- InAl3P4 in P-43m: r²SCAN average In vibrational frequency ω_av 128 cm⁻¹, average Al vibrational frequency ω_av 304 cm⁻¹, average P vibrational frequency ω_av 302 cm⁻¹
- K4Na2TeO6 in P21/c, holes: HSE06+SOC (remark: The holes are so heavy that they may hop rather than move in bands, which the calculation assumes) Seebeck coefficient at 900 K and a carrier concentration of 1e+18 cm⁻³ 854 μV/K, Seebeck coefficient at 900 K and a carrier concentration of 1e+19 cm⁻³ 656 μV/K, Seebeck coefficient at 900 K and a carrier concentration of 1e+20 cm⁻³ 458 μV/K, Seebeck coefficient at 900 K and a carrier concentration of 1e+21 cm⁻³ 259 μV/K
- Ta2S in Pbcm: r²SCAN highest phonon frequency ω_max 392 cm⁻¹, arithmetic mean of the phonon frequencies 194 cm⁻¹, Debye temperature Θ_D based on the mean phonon frequency ⟨ω⟩ 372 K, maximum phonon gap 22 cm⁻¹, vibrational zero-point energy 36.0 meV atom⁻¹, constant-volume specific heat capacity at 298 K 0.174 J/g·K
- Ba2MgS3 in Pnma, at 300 K: r²SCAN+rVV10 median free path of the heat carriers 41 nm, median group velocity v_g of the heat carriers 2.3 km s⁻¹, median relaxation time of heat-carrying phonons 16 ps